First-principles data

[optB88-vdW//rev-vdW-DF2] the reaction Al(CH3)2* + RuF5* → Al(CH3)2F* + RuF4* on Al-terminated RuAl(100) (remark: the same calculation in rev-vdW-DF2 missed its lab check; a lower minimum lies just before the saddle): transition-state energy relative to the separately adsorbed reactants = 0.32 eV
[rev-vdW-DF2] the reaction HCOOH* + O* → HCOO* + OH* on Ru(0001) (remark: this method missed its lab check): transition-state energy relative to the separately adsorbed reactants = 0.46 eV
[optB88-vdW//rev-vdW-DF2] surface step CH3C(C)CH3* + O* → CH3C(C)CH2* + OH* on the (110) face of molybdenum (remark: the same calculation in rev-vdW-DF2 missed its lab check): transition-state energy relative to the separately adsorbed reactants = 1.28 eV
[rev-vdW-DF2] Rh(CH2CHCH2)* + H* → Rh* + CH3CHCH2* on Rh(111) (remark: this method missed its lab check; the saddle is only one stage's, and another may be higher; DFT didn't follow the whole path): transition-state energy relative to the separately adsorbed reactants = 0.74 eV
[r2SCAN+rVV10//rev-vdW-DF2] β-Mo2N(001) surface reaction NH2(ad) + O(ad) → NH(ad) + OH(ad) (Mo/N termination) (remark: the same calculation in rev-vdW-DF2 missed its lab check): transition-state energy relative to the separately adsorbed reactants = 1.01 eV
[rev-vdW-DF2] surface step CH3C(C)NCHC* + O* → CH2C(C)NCHC* + OH* on the (111) face of nickel (remark: this method missed its lab check): transition-state energy relative to the separately adsorbed reactants = 1.22 eV
[rev-vdW-DF2] surface step CH2CHCH* + O* → CH2CHC* + OH* on the (111) face of iridium (remark: this method missed its lab check): transition-state energy relative to the separately adsorbed reactants = 1.31 eV
[r2SCAN+rVV10//rev-vdW-DF2] surface step AlI* + H* → Al* + HI* on a RhAl(110) surface terminated by both Al and Rh (remark: the same calculation in rev-vdW-DF2 missed its lab check; probably too high; only an estimate, as no saddle converged): transition-state energy relative to the separately adsorbed reactants = 2.66 eV
[rev-vdW-DF2] the reaction H2O* + O* → 2 OH* on Al/Co-terminated CoAl(110) (remark: this method missed its lab check; a lower minimum lies just before the saddle; the top lies below the separated reactants or products): transition-state energy relative to the separately adsorbed reactants = -0.09 eV
[rev-vdW-DF2] ε-TaN(10-11) surface reaction TaNF4(ad) + H(ad) → TaNF3(ad) + HF(ad) (N termination) (remark: this method missed its lab check; a lower path, on which other bonds change too, may exist; a much lower path may exist; a reactant or product has no intact minimum): transition-state energy relative to the separately adsorbed reactants = 2.47 eV
[rev-vdW-DF2] Langmuir–Hinshelwood step WOF4* + AlH3* → AlH3F* + WOF3* on W(110) (remark: this method missed its lab check): transition-state energy relative to the separately adsorbed reactants = 0.40 eV
[r2SCAN+rVV10//rev-vdW-DF2] surface step TaCl5* + AlCl3* → AlCl4* + TaCl4* on the aluminum-terminated (110) face of Al3Ta (remark: the same calculation in rev-vdW-DF2 missed its lab check; close to its periodic image, so may depend on the cell's size; the barrier may be too low, as DFT didn't follow the whole path): transition-state energy relative to the separately adsorbed reactants = 0.82 eV
[r2SCAN+rVV10//rev-vdW-DF2] reaction AlH(CH3)2I* + ScI2* → AlH(CH3)I* + Sc(CH3)I2* on the Al/Sc-terminated Al3Sc(111) surface (remark: the same calculation in rev-vdW-DF2 missed its lab check; close to its periodic image, so may depend on the cell's size; only an estimate, as no saddle converged): transition-state energy relative to the separately adsorbed reactants = 0.22 eV
[RPBE//rev-vdW-DF2] H* + WO(OH)* → H2O* + WO* on Si-terminated tetragonal WSi2(112) (remark: the saddle is only one stage's, and another may be higher; DFT didn't follow the whole path): transition-state energy relative to the separately adsorbed reactants = 1.92 eV
[rev-vdW-DF2] reaction NiCp(NO)* + H* → Ni(NO)* + CpH* on Ni/Si-terminated NiSi(111) (remark: this method missed its lab check; the path may rise further; a lower path, on which other bonds change too, may exist; only an estimate, as no saddle converged; further bonds break past the saddle): transition-state energy relative to the separately adsorbed reactants = 1.77 eV
[rev-vdW-DF2] the reaction Nb(CH3)3Cl2* + H* → Nb(CH3)3Cl* + HCl* on Si-terminated NbSi2(10-12) (remark: this method missed its lab check; a lower path, on which other bonds change too, may exist): transition-state energy relative to the separately adsorbed reactants = 1.85 eV